When the Ta-Mn-Fe compound TaMnFe4 (space group F-43m) is calculated with r2SCAN meta-GGA, the bulk elastic modulus is 172 GPa.
When Zn4MnS5 (space group Cm) is calculated with r2SCAN meta-GGA, the largest on-site spin moment (sphere-integrated) is 4.14 μ_B.
We ran r2SCAN meta-GGA on B2 LuZn (space group Pm-3m) and found that its plasma energy is 5.12 eV, its RMS Fermi velocity is 5.75 ×10⁵ m/s and its ρλ is 11.1 ×10⁻¹⁶ Ω m².
When Np2O2Cl5 (space group C2/m) is calculated with r²SCAN+U, the magnitude of the Np spin magnetic moment with spin-orbit coupling is 2.04 μ_B, the magnitude of the O spin magnetic moment with spin-orbit coupling is 0.14 μ_B and the total m_s (with SOC) is 4.77 μB per formula unit.
We ran r2SCAN meta-GGA on Ga3Ba2Te6O16F5 (space group P4/mbm) and found that its hole effective mass in the ab plane is 3.1 m_e and its m_h* along c is 40 m_e.
We ran r2SCAN meta-GGA on Y3CBi (space group Cmcm) and found that its mean atoms-in-molecules (AIM) charge on Y is 1.45 e, its mean atoms-in-molecules (AIM) charge on C is -2.42 e and its mean atoms-in-molecules (AIM) charge on Bi is -1.93 e.
We ran r2SCAN meta-GGA on the U-Ru-Al compound URu2Al10 (space group Cmcm) and found that its DOS at the Fermi level is 0.36 per eV per atom.
We ran r2SCAN meta-GGA on the 155Gd Mössbauer spectrum of GdFeTeO6 (space group P-31c) and found that its Gd isomer shift relative to the SmPd3 source is 0.55 mm/s, its e²qQ for Gd is -2.70 mm/s, its principal component of the electric field gradient at the gadolinium site is -6.12 ×10²¹ V/m² and its η_Q(Gd) is 0.00.
We ran r2SCAN meta-GGA on the La-Rh-Cu compound La2Rh3Cu (space group R-3m) and found that its 450 nm reflectance is 51 %, its 550 nm reflectance is 54 %, its 633 nm reflectance is 61 % and its 650 nm reflectance is 61 %.
We ran r2SCAN meta-GGA on TaRbB2O6 (space group Pmn21) and found that its first-neighbor distance r(B–O) is 1.35 Å, its first-neighbor distance r(Ta–O) is 1.85 Å and its first-neighbor distance r(Rb–O) is 2.99 Å.
We ran r2SCAN meta-GGA on Y2Ni3IrAs4 (space group P-4m2) and found that its modulus of rigidity (G) is 37.4 GPa, its E is 103 GPa, its Poisson's ratio ν is 0.38, its D_calc is 8.57 g/cm^3, its bulk modulus B is 141 GPa and its universal anisotropy index A^U is 0.73.
When CuGeSe3 (space group C2/m) is calculated with r²SCAN+rVV10, the modulus of the germanium nuclear quadrupole coupling e²Qq/h is 7.66 MHz and the highest Ge NQR frequency is 1.27 MHz.
We ran r²SCAN+rVV10 on Na2Tl2P2S6 (space group C2/m) and found that its electron density-of-states effective mass is 0.58 m_e, its effective density of states for electrons at T = 300 K is 1.1e+19 cm^-3, its energy of the next conduction band above the lowest one is 0.95 eV, its effective mass (holes) is 0.92 m_e, its hole density-of-states effective mass is 2.1 m_e and its effective density of states in the valence band at 300 K is 7.5e+19 cm^-3.
We ran r2SCAN meta-GGA on the Hf-Rh-Pt compound Hf2Rh5Pt (space group Pbam) and found that its unscreened Drude plasma energy is 5.30 eV, its minimum principal-axis bare plasma energy ħω_p,min is 5.15 eV, its lowest-energy plasmon is 10.27 eV, its −ε_1/ε_2 at 633 nm is 0.41, its α_s (opaque sample) is 40 % and its T_lum (film thickness 10 nm) is 33 %.
When C13H21NaO4 (space group P1) is calculated with r²SCAN+rVV10, the bulk elastic modulus is 12 GPa.
When K3InAs2O8 (space group C2/m) is calculated with HSE06 hybrid DFT, the calculated minimum direct energy gap is 4.94 eV and the calculated E_g (with SOC) is 4.62 eV.